First-principles data

Compound & System & Method & Remark & Result \\
\hline
gaseous InBr2 & - & PBE0-D3(BJ) & - & dipole moment of the molecule, μ 2.24 D; E(HOMO) -6.85 eV; theoretical H-L gap 2.46 eV; ZPVE 3.1 kJ/mol; entropy at 298 K and standard pressure 333 J/(mol K); strongest IR band position (harmonic) 250 cm-1 \\
Mo(110), with half a layer of O in threefold hollows (2×1) & surface Mo atom (bonded to O and 10 Mo, and to I of the adsorbate; 1.1 Å below the adsorbate-free surface's top heavy atom) beside intact adsorbed SiH2I2, coverage 0.89 per nm² & RPBE ΔSCF on r2SCAN+rVV10 geometries & its lab check passed, but had no case like this; at best metastable, as a reacted form is lower & molybdenum 3d5/2 electron binding energy below the Fermi level after calibration against a single experimental peak 228.03 eV; Mo 3d5/2 binding energy shift relative to the substrate peak 0.13 eV \\
SiH₂Cl on CH₂CHCH₂-covered, Si-terminated CoSi₂(111) (CH₂CHCH₂ coverage 6.3 nm⁻²) & simulation cell of 1.12 nm² in the surface plane & r2SCAN+rVV10//rev-vdW-DF2 & the same calculation in rev-vdW-DF2 missed its lab check on clean surfaces; the surface itself rearranges; the layer rearranges into a higher form than its reference, and a lower one may exist; the search may have missed a lower arrangement of the layer & formation energy E_f with respect to gaseous SiH₄, HCl and H₂ -0.34 eV; change in adsorption energy relative to the clean surface (positive = weaker binding) 1.56 eV \\
electron-impact cracking of IrOF₄ gas to IrF₄⁺ + O + 2e⁻ & - & r2SCAN-D4//ωB97X-D3(BJ) & not checked against measurements; a ground state's spin is unsure & minimum energy thermochemically required for the reaction at 0 K 14.65 eV \\
Ti(CH₃)F₃···Al(CH₃)₂F product complex formed by gas-phase ligand exchange between TiF₄ and Al(CH₃)₃ & in the singlet electronic state & r2SCAN-D4//ωB97X-D3(BJ) & not checked against measurements & ΔH(298 K) relative to separated reactants -126.1 kJ/mol \\
gas-phase dissociative electron attachment e⁻ + iPrCpH → iPrCp⁻ + H & parent molecule: 1-isopropylcyclopentadiene & CCSD(T)//ωB97X-D3(BJ) & not checked against measurements & minimum energy thermochemically required for the reaction at 0 K 1.69 eV \\
amorphous InGaZnO4 & O atom (bonded to 1 Ga and 2 Zn; 3.22 Å from the defect) at an O vacancy (charge +2; the missing O was bonded to 2 In and 1 Zn; nearest metals Zn at 2.0 Å, In at 2.1 Å, In at 2.3 Å, Zn at 2.7 Å and Zn at 3.1 Å) & DFT-r2SCAN & such values missed their lab check; a learned potential made the glass & C_Q(¹⁷O) 4.99 MHz; asymmetry parameter η of the electric field gradient tensor 0.54 \\
clean wz-ZnO(101̄0) surface & C atom (in C2H6N; bonded to 3 H and N; C-N 1.42 Å) of the adsorbed product of the step Hf(NMe2)4 → Hf(NMe2)3* + NMe2*, coverage 0.75 × 10¹⁴ cm⁻² & HSE06 ΔSCF on r2SCAN+rVV10 geometries & not checked against measurements; the product may have lower forms & C 1s core-electron binding energy shift (ΔCEBE) relative to C coordinated by 3 H and one N in the free TDMAH molecule -0.63 eV \\